Calculated properties

At the PBEsol+DMFT level, ZrFeRu$_4$ (F-43m, No. 216) (in the unit cell of ZrFeCo$_4$) shows a largest lasting moment of a d shell in the paramagnet of 2.339 μB and a largest instantaneous moment of a d shell of 2.667 μB.

At the DFT-r2SCAN level, Li$_3$AuZn (C2/c, No. 15) shows a formation energy of -0.34 eV per atom.